HCl-induced splitting of GeH2(OH)-TeGeH3 (GeTe model cluster) at its Ge–Te bond under aqueous conditions, explicit solvation by 3 extra waters, 1 molar etchant in preassociated form, direct channel, not via an adduct; ωB97M-V/C-PCM//B3LYP-D4 (remark: this method missed its lab check; the change with temperature is unreliable); common logarithm of the transition-state theory (TST) rate per bond per second with 1 molar pre-associated etchant at 80 °C: 1.9
silicon nitride wet-etch step in which H2O cleaves the Si-N bond of the model cluster Si(OH)2F-NHSiH3 in aqueous solution, neat H₂O, associative path, 3 added explicit H₂O; PBE0-D3(BJ)/SMD//B3LYP-D4 (remark: this method missed its lab check; the change with temperature is unreliable; ωB97M-V's Si-N barriers are far below those from measured etch rates); log10 of the Eyring rate constant per bond (s⁻¹) in pure water at 80 °C: 3.7; log10 of the Eyring rate constant per bond (s⁻¹) in pure water at 160 °C: 3.5